Simulation summary

* layered LiRhO$_{2}$, neutral Rh-on-Li antisite (Rh$_\text{Li}$), 28-atom supercell: PBEsol total spin moment per cell 2 μB, largest single-site spin moment (m$_{max}$) 1.036 μB
* VIr3 (P63/mmc): HSE12s density of states N(E) averaged over approximately E$_{F}$ ± 0.2 eV 0.288 states/eV per atom